Calculated properties

Within r2SCAN, magnesium zinc nitride (Mg<sub>2</sub>ZnN<sub>2</sub>) [No. 139] (-2% uniaxial strain parallel to [100]) is found to have an average volume per atom of 12 A^3/atom. Ta2SiC [Immm] was studied in r2SCAN+SOC, where its average volume per atom equals 15 A^3/atom. Within PBEsol, ordered Sr<sub>0.75</sub>Ca<sub>0.25</sub>F<sub>2</sub> [No. 221] is found to have an average volume per atom of 15 A^3/atom. NaCl-type lanthanum monoxide was studied in PBEsol, where its average volume per atom equals 17 A^3/atom. Within PBEsol, lutetium scandium oxide (LuScO<sub>2</sub>) [No. 166] is found to have an average volume per atom of 16 A^3/atom. Within LDA, Zr<sub>4</sub>InO<sub>2</sub>S [No. 187] is found to have an average volume per atom of 15 A^3/atom. AgCaSbO4 [I-4] was studied in r2SCAN, where its average volume per atom equals 19 A^3/atom. Within PET-OMat-S+D3(BJ) (machine-learned potential), KNaPb2Br6 [R3] (+1.6% uniaxial strain along [1-100]) is found to have an average volume per atom of 35 A^3/atom.